Computed values

Crystal; System; Theory; Remark; Bader charge of Si (ground state) [e]; Bader charge of Si (with the core hole, counting its charge) [e]
amorphous SiO2 with 4.1 Si-CH3 per nm²; "surface Si atom (bonded to 2 O and 2 C; 1.8 Å below the surface's top heavy atom)"; r2SCAN on r2SCAN+rVV10 geometries; one small patch, and a learned potential made the glass; 3.02; 2.58